| Formula | Space group | Functional | ΔE<sub>f</sub> [eV per atom] |
|---|---|---|---|
| PtGe2O6 | P42/mnm | r2SCAN+rVV10 | -1.49 |